When Ni(111) with adsorbed B2H6 and no other surface species or termination layer (coverage 1.20 per nm², intact) is calculated with rev-vdW-DF2 (remark: at best metastable, as a reacted form is lower in r2SCAN+rVV10), the shortest bond from adsorbate B to surface Ni is 2.08 Å.
We ran rev-vdW-DF2 on BN* on Ni/Si-terminated NiSi(111) and found that its shortest bond from adsorbate B to surface Ni is 1.99 Å, its shortest bond from adsorbate B to surface Si is 2.00 Å, its shortest bond from adsorbate N to surface Si is 1.80 Å and its B-N bond length within the adsorbate is 1.40 Å.